Simulation summary

We ran optB88-vdW//rev-vdW-DF2 on the reaction Ru(Me-amd)* → Ru* + Me-amd* on Al-terminated RuAl(100) (Me-amd: N,N'-dimethylacetamidinate) (remark: this method puts whole depositions too far uphill) and found that its reaction energy with each species adsorbed separately is -0.91 eV.
We ran HSE06 ΔSCF on r²SCAN+rVV10 geometries on a C atom (bonded to H, 2 C and Zr) of intact adsorbed ZrCp(NMe2)3 on bare α-Al2O3(0001) (coverage 0.73 per nm²) (remark: not checked against measurements; partly dissociated, with a bond stretched by over 18%; at best metastable, as a reacted form is lower) and found that its core-level C 1s binding-energy shift (relative to C bonded to H, 2 C and Zr in gaseous ZrCp(NMe2)3) is -0.53 eV.